{"compound": "bare Mo(110) surface", "system": "O atom (bonded to C and Ti, and to 2 Mo of the surface) of intact adsorbed Ti(OiPr)4, 0.65 nm⁻² coverage", "method": "RPBE ΔSCF on r2SCAN+rVV10 geometries", "remark": "its lab check passed, but had no case like this", "core-level O 1s binding energy (from the Fermi level, calibrated to one measured line) [eV]": 531.99}
{"compound": "hydroxylated monoclinic HfO2(-111), with 2.3 terminal OH and 2.3 bridging OH per nm²", "system": "O atom (in AlClHO; bonded to H and Al, and to Hf of the surface) of the adsorbed product of the step O-AlMeCl* + H2O → O-AlCl(OH)* + CH4 (earlier: AlMe2Cl monomer binds at O-H and loses Me as CH4), coverage 0.76 per nm²", "method": "r2SCAN ΔSCF on r2SCAN+rVV10 geometries", "remark": "its lab check passed, but had no case like this; the product may have lower forms", "core-level O 1s binding energy (from the vacuum level of the adsorbate-free surface, calibrated to one measured line) [eV]": 537.61, "core-level O 1s binding-energy shift (relative to the substrate's own line) [eV]": 2.40, "initial-state part of the O 1s shift (relative to the substrate's own line) [eV]": 0.85, "final-state (screening) part of the O 1s shift (relative to the substrate's own line) [eV]": 1.55}
{"compound": "F/AlN(0001) at θ = 0.75 F per surface Al", "system": "O atom (bonded to 2 H, and to Al of the surface; donating 2 H bonds to F) of intact adsorbed H2O, 1.00 nm⁻² coverage", "method": "HSE06 ΔSCF on r2SCAN+rVV10 geometries", "remark": "its lab check passed, but had no case like this; the slab has an unscreened polarization field; the slab's own field lowers the top's lines by roughly 0.55 eV against the substrate's; a bond of the surface opens", "core-level O 1s binding energy (from the vacuum level of the adsorbate-free surface, calibrated to one measured line) [eV]": 540.56}
{"compound": "bare Co(0001) surface", "system": "O atom (in C11H10Co2O5; bonded to C; O-C 1.14 Å) of the adsorbed product of the step CCTBA → CO* + C11H10Co2O5* (CCTBA dissociates at its Co-C bond), 1.19 nm⁻² coverage", "method": "r2SCAN ΔSCF on r2SCAN+rVV10 geometries", "remark": "its lab check passed, but had no case like this; the product may have lower forms; a charge-transfer final state, so the main line may lie higher", "core-level O 1s binding energy (from the Fermi level, calibrated to one measured line) [eV]": 532.66}
{"compound": "α-cristobalite SiO2(101) with 4.9 single silanols per nm²", "system": "surface O atom (bonded to H and Si, and to Sr of the adsorbate; 0.1 Å above the adsorbate-free surface's top heavy atom; one of 2 alike) beside reacted Sr(C5Me5)2 (split into C10H15Sr (on O) and C10H16 (with H from the slab, with no bond to the surface)), coverage 0.61 per nm²", "method": "r2SCAN ΔSCF on r2SCAN+rVV10 geometries", "remark": "its lab check passed, but had no case like this; other products may be lower", "core-level O 1s binding energy (from the vacuum level of the adsorbate-free surface, calibrated to one measured line) [eV]": 539.06, "core-level O 1s binding-energy shift (relative to the substrate's own line) [eV]": 1.09, "initial-state part of the O 1s shift (relative to the substrate's own line) [eV]": 0.75, "final-state (screening) part of the O 1s shift (relative to the substrate's own line) [eV]": 0.34}
{"compound": "hydroxylated wurtzite ZnO(0001), with 5.6 bridging OH per nm²", "system": "surface O atom (bonded to 2 Zn, and to Ga of the adsorbate; 0.2 Å above the adsorbate-free surface's top heavy atom) beside the adsorbed product of the step O-GaMe2* + H2O → O-GaMe(OH)* + CH4 (earlier: GaMe3 binds at O-H and loses Me as CH4), coverage 0.92 per nm²", "method": "PBEsol ΔSCF on r2SCAN+rVV10 geometries", "remark": "its lab check passed, but had no case like this; the slab has an unscreened polarization field; the slab's own field lowers the top's lines by roughly 0.2 eV against the substrate's; the product may have lower forms", "core-level O 1s binding energy (from the vacuum level of the adsorbate-free surface, calibrated to one measured line) [eV]": 532.79, "core-level O 1s binding-energy shift (relative to the substrate's own line) [eV]": -0.73}
{"compound": "β-phase Ga2O3 (010) facet with a hydroxyl layer of 5.8 terminally bound and 5.8 bridge-bonded OH per nm²", "system": "surface O atom (bonded to H and Ga, and to Si of the adsorbate; donating an H bond to O; 0.2 Å above the adsorbate-free surface's top heavy atom) beside the adsorbed product of the step O-H* + Si2Cl6 → O-Si(SiCl3)Cl2* + HCl (SiCl3 = trichlorosilyl), 0.73 nm⁻² coverage", "method": "r2SCAN ΔSCF on r2SCAN+rVV10 geometries", "remark": "its lab check passed, but had no case like this; the product may have lower forms", "core-level O 1s binding energy (from the vacuum level of the adsorbate-free surface, calibrated to one measured line) [eV]": 537.21, "core-level O 1s binding-energy shift (relative to the substrate's own line) [eV]": 1.47, "initial-state part of the O 1s shift (relative to the substrate's own line) [eV]": 0.75, "final-state (screening) part of the O 1s shift (relative to the substrate's own line) [eV]": 0.72}
{"compound": "bare (100) face of TiN", "system": "O atom (bonded to S, and to Ti of the surface) of intact adsorbed SOCl2, 0.86 nm⁻² coverage", "method": "RPBE ΔSCF on r2SCAN+rVV10 geometries", "remark": "its lab check passed, but had no case like this; partly dissociated, with a bond stretched by over 18%; at best metastable, as a reacted form is lower", "core-level O 1s binding energy (from the Fermi level, calibrated to one measured line) [eV]": 531.12}
{"compound": "amorphous Ta2O5 with 4.7 OH per nm²", "system": "surface O atom (bonded to 2 Ta, and to Hf of the adsorbate; 1.9 Å below the adsorbate-free surface's top heavy atom) beside reacted Hf(NMe2)4 (turned into C8H26HfN4 (with H2 from the slab, on O)), coverage 0.79 per nm²", "method": "r2SCAN ΔSCF on r2SCAN+rVV10 geometries", "remark": "its lab check passed, but had no case like this; one small patch, and a learned potential made the glass; the surface is metastable, as it has a lower form; other products may be lower", "core-level O 1s binding energy (from the vacuum level of the adsorbate-free surface, calibrated to one measured line) [eV]": 535.23, "core-level O 1s binding-energy shift (relative to the substrate's own line) [eV]": -0.01, "initial-state part of the O 1s shift (relative to the substrate's own line) [eV]": -0.08, "final-state (screening) part of the O 1s shift (relative to the substrate's own line) [eV]": 0.07}
{"compound": "Ru(0001) surface with a 1/4 ML p(2×2) oxygen adlayer in hcp hollow sites", "system": "surface O atom (bonded to 3 Ru, and to Si of the adsorbate; 0.1 Å above the adsorbate-free surface's top heavy atom) beside intact adsorbed SiBr4, 0.99 nm⁻² coverage", "method": "r2SCAN ΔSCF on r2SCAN+rVV10 geometries", "remark": "its lab check passed, but had no case like this; at best metastable, as a reacted form is lower", "core-level O 1s binding energy (from the Fermi level, calibrated to one measured line) [eV]": 531.51}
{"compound": "hydroxylated m-ZrO2(-111) with 2.3 terminal OH, 2.3 bridging OH and 2.3 H2O per nm²", "system": "surface O atom (bonded to H and Zr, and to Zn of the adsorbate; 0.3 Å below the adsorbate-free surface's top heavy atom) beside the adsorbed product of the step O-H* + ZnEt2 → O-ZnEt* + C2H6, 0.75 nm⁻² coverage", "method": "r2SCAN ΔSCF on r2SCAN+rVV10 geometries", "remark": "its lab check passed, but had no case like this; the product may have lower forms", "core-level O 1s binding energy (from the vacuum level of the adsorbate-free surface, calibrated to one measured line) [eV]": 536.22, "core-level O 1s binding-energy shift (relative to the substrate's own line) [eV]": 1.71, "initial-state part of the O 1s shift (relative to the substrate's own line) [eV]": 0.51, "final-state (screening) part of the O 1s shift (relative to the substrate's own line) [eV]": 1.20}
{"compound": "orthorhombic Hf0.5Zr0.5O2 between W(001) electrodes with 6.0 more O per nm²", "system": "O atom (bonded to 1 W at 1.94 Å and 2 Zr at 2.13 to 2.18 Å; 3.2 Å from the defect's centre; 2.0 Å into the orthorhombic Hf0.5Zr0.5O2 from the electrode's outer plane that the polarization points towards) at interstitial N (in the electrode's outer plane that the polarization points towards) in a stack", "method": "LAK ΔSCF on r2SCAN geometries", "remark": "atoms' shifts narrowly missed their lab check; one small model of the interface; the stack has a lower, rebuilt form; atoms move off their sites; the oxide's binding energies are probably too high", "core-level O 1s binding energy (from the Fermi level, calibrated to one measured line) [eV]": 530.80}
{"compound": "clean In2O3(111) (bixbyite, space group Ia-3)", "system": "surface O atom (bonded to In, and to Ta of the adsorbate; 1.0 Å above the adsorbate-free surface's top heavy atom) beside reacted TaCl5 (split into Cl4Ta (on In and O) and Cl (on In)), 0.56 nm⁻² coverage", "method": "HSE06 ΔSCF on r2SCAN+rVV10 geometries", "remark": "its lab check passed, but had no case like this; other products may be lower", "core-level O 1s binding energy (from the vacuum level of the adsorbate-free surface, calibrated to one measured line) [eV]": 535.60, "core-level O 1s binding-energy shift (relative to the substrate's own line) [eV]": 0.70}
{"compound": "hydroxylated anatase TiO2(001), with 4.7 terminal OH per nm²", "system": "surface O atom (bonded to H and Ti, and to Ga of the adsorbate; donating an H bond to O; 0.1 Å below the adsorbate-free surface's top heavy atom) beside the adsorbed product of the step O-H* + GaMe3 → O-GaMe2* + CH4, coverage 0.78 per nm²", "method": "PBEsol ΔSCF on r2SCAN+rVV10 geometries", "remark": "its lab check passed, but had no case like this; the real surface's full reconstruction is left out; the product may have lower forms", "core-level O 1s binding energy (from the vacuum level of the adsorbate-free surface, calibrated to one measured line) [eV]": 536.76, "core-level O 1s binding-energy shift (relative to the substrate's own line) [eV]": 1.07}
{"compound": "hydroxylated α-Al2O3(1-102) (4.1 terminal OH/nm², 4.1 bridging OH/nm²)", "system": "surface O atom (bonded to 3 Al, and to Hf of the adsorbate; 1.2 Å below the adsorbate-free surface's top heavy atom) beside intact adsorbed HfCl4, 0.82 nm⁻² coverage", "method": "r2SCAN ΔSCF on r2SCAN+rVV10 geometries", "remark": "its lab check passed, but had no case like this; a bond of the surface opens", "core-level O 1s binding energy (from the vacuum level of the adsorbate-free surface, calibrated to one measured line) [eV]": 535.59, "core-level O 1s binding-energy shift (relative to the substrate's own line) [eV]": -0.23, "initial-state part of the O 1s shift (relative to the substrate's own line) [eV]": 0.16, "final-state (screening) part of the O 1s shift (relative to the substrate's own line) [eV]": -0.39}
{"compound": "hydroxylated h-La2O3(0001) with 10.0 OH nm⁻²", "system": "surface O atom (bonded to 5 La; 3.3 Å below the adsorbate-free surface's top heavy atom) beside the adsorbed product of the step O-Zr(NEtMe)3* + H2O → O-Zr(NEtMe)2(OH)* + HNEtMe (earlier: Zr(NEtMe)4 binds at O-H and loses NEtMe as HNEtMe), 0.83 nm⁻² coverage", "method": "HSE06 ΔSCF on r2SCAN+rVV10 geometries", "remark": "its lab check passed, but had no case like this; one of several forms of this termination; the surface is metastable, as it has a lower form; the product may have lower forms; a little less sure, as it converged slowly", "core-level O 1s binding energy (from the vacuum level of the adsorbate-free surface, calibrated to one measured line) [eV]": 531.57}
{"compound": "hydroxylated SnO2(110) surface of rutile carrying 4.7 terminal plus 4.7 bridging OH per nm²", "system": "O atom (in HO2; bonded to H and O; accepting an H bond from O, donating an H bond to O) of the adsorbed product of the step OH* + H2O2 → OOH* + H2O, 0.78 nm⁻² coverage", "method": "HSE06 ΔSCF on r2SCAN+rVV10 geometries", "remark": "its lab check passed, but had no case like this; the product may have lower forms", "core-level O 1s binding energy (from the vacuum level of the adsorbate-free surface, calibrated to one measured line) [eV]": 538.52, "core-level O 1s binding-energy shift (relative to the substrate's own line) [eV]": 2.49}
{"compound": "bare GaN(10-10)", "system": "O atom (bonded to O, and to Ga of the surface) of intact adsorbed O2, coverage 1.01 per nm²", "method": "r2SCAN ΔSCF on r2SCAN+rVV10 geometries", "remark": "its lab check passed, but had no case like this; less sure, as electrons probably drifted into a level that the hole pulls down", "core-level O 1s binding energy (from the vacuum level of the adsorbate-free surface, calibrated to one measured line) [eV]": 535.91}
{"compound": "bare MgO(100)", "system": "surface O atom (bonded to 4 Mg, and to C of the adsorbate; 0.5 Å above the adsorbate-free surface's top heavy atom) beside intact adsorbed hexafluoroacetylacetone (enol), coverage 0.71 per nm²", "method": "r2SCAN ΔSCF on r2SCAN+rVV10 geometries", "remark": "its lab check passed, but had no case like this; at best metastable, as a reacted form is lower; a bond of the surface opens", "core-level O 1s binding energy (from the vacuum level of the adsorbate-free surface, calibrated to one measured line) [eV]": 536.15, "core-level O 1s binding-energy shift (relative to the substrate's own line) [eV]": 2.28, "initial-state part of the O 1s shift (relative to the substrate's own line) [eV]": 2.27, "final-state (screening) part of the O 1s shift (relative to the substrate's own line) [eV]": 0.01}